DFT results

monoclinic Sr$_2$CrSnO$_6$ in No. 12 / r2SCAN+U / enthalpy of formation: -2.57 eV per atom
hexagonal Cu$_2$TiSn in No. 194 / r2SCAN meta-GGA / enthalpy of formation: -0.12 eV per atom
monoclinic MgFeSnF$_6$ in No. 5 / r2SCAN+U / enthalpy of formation: -2.87 eV per atom
tetragonal In$_4$SnTe$_3$ in No. 140 / r2SCAN+rVV10 / enthalpy of formation: -0.22 eV per atom
trigonal YFePoO$_6$ in No. 163 / r2SCAN+U / enthalpy of formation: -1.94 eV per atom
NaLa2GaS5 in Cmc21 / r2SCAN meta-GGA / enthalpy of formation: -1.88 eV per atom
monoclinic LaZnF$_5$ in No. 15 / r2SCAN meta-GGA / enthalpy of formation: -3.58 eV per atom
cubic Y$_3$Pd$_{20}$Ge$_6$ in No. 225 / r2SCAN meta-GGA / enthalpy of formation: -0.68 eV per atom
rhombohedral CoAl$_3$O$_6$ in No. 146 / r2SCAN+U / enthalpy of formation: -2.83 eV per atom
tetragonal ZrNi$_2$Ge$_2$ in No. 139 / r2SCAN meta-GGA / enthalpy of formation: -0.58 eV per atom
triclinic C$_2$H$_{18}$MgN$_2$O$_{12}$S$_2$ in No. 2 / r2SCAN+rVV10 / enthalpy of formation: -1.07 eV per atom
rhombohedral Y$_2$CSb in No. 166 / r2SCAN meta-GGA / enthalpy of formation: -0.80 eV per atom
CaMn3N3 in P21/m / r2SCAN meta-GGA / enthalpy of formation: -0.77 eV per atom
ZnMnInS4 in Imma / r2SCAN meta-GGA / enthalpy of formation: -0.84 eV per atom
monoclinic Sc$_2$HfCo$_2$ in No. 15 / r2SCAN meta-GGA / enthalpy of formation: -0.14 eV per atom
monoclinic CaPu(PO$_4$)$_2$ in No. 12 / r2SCAN meta-GGA / enthalpy of formation: -2.96 eV per atom
monoclinic Zr$_2$CoSi$_2$ in No. 12 / r2SCAN meta-GGA / enthalpy of formation: -0.90 eV per atom
BaZn2Ge2 in P4/nmm / r2SCAN meta-GGA / enthalpy of formation: -0.44 eV per atom
GdCuGa3 in I4mm / r2SCAN meta-GGA / enthalpy of formation: -0.54 eV per atom
monoclinic CeSn$_2$I$_8$ in No. 12 / r2SCAN+rVV10 / enthalpy of formation: -0.81 eV per atom
monoclinic LiTlSnF$_4$ in No. 11 / r2SCAN meta-GGA / enthalpy of formation: -2.44 eV per atom
Y3CuAg2 in P4/mmm / r2SCAN meta-GGA / enthalpy of formation: -0.29 eV per atom
orthorhombic V$_{12}$Ga$_3$Si in No. 47 / r2SCAN meta-GGA / enthalpy of formation: -0.30 eV per atom
orthorhombic YMg$_5$Rh$_2$ in No. 71 / r2SCAN meta-GGA / enthalpy of formation: -0.36 eV per atom